DFT results

r2SCAN meta-GGA predicts that the neutral Te vacancy (VTe) (site 1 of 6) in Zn₄CdMgTe₆ in P3m1, trigonal (48-atom simulation cell) has a theoretical widest gap near the Fermi level of 1.086 eV and a theoretical gap between filled and empty levels of 1.086 eV.